DFT results

## Ru at the Σ17 (410)[001] symmetric tilt grain boundary in fcc Cu, solute coverage of 1.26 nm⁻²
DFT-r2SCAN results
remark: this method missed its lab check
segregation energy at the most stable site, relative to the most stable site in bulk Cu (negative = bound): -0.29 eV